* non-crystalline SiO2 with 4.1 surface OH groups per square nanometer, reaction O-[C3H9Si]* + ZrCl4 → O-ZrCl3* + [C3H9Si]Cl at a full inhibitor layer of (dimethylamino)trimethylsilane (bound by SiMe3(NMe2) + H* → SiC3H9* + C2H7N; 2.8 per nm²), lateral cell area: 1.45 nm²: r2SCAN+rVV10 (remark: one patch of a glass that a learned potential made; the slab has a lower form) dTS(Si–Cl), reacting atoms 2.62 Å, dTS(Zr–O), reacting atoms 2.17 Å, dTS(Si–O), reacting atoms 2.32 Å, dTS(Zr–Cl), reacting atoms 2.49 Å
* Cu2O(100) with 5.6 bridging OH/nm² (model of native copper oxide), reaction O-[C3H9Si]* + HfCl4 → O-HfCl3* + [C3H9Si]Cl at a full inhibitor layer of (dimethylamino)trimethylsilane (bound by SiMe3(NMe2) + H* → SiC3H9* + C2H7N; 2.8 per nm²), lateral cell area: 1.43 nm²: r2SCAN+rVV10 dTS(Si–Cl), reacting atoms 2.30 Å, dTS(Hf–O), reacting atoms 1.94 Å, dTS(Si–O), reacting atoms 2.26 Å, dTS(Hf–Cl), reacting atoms 2.55 Å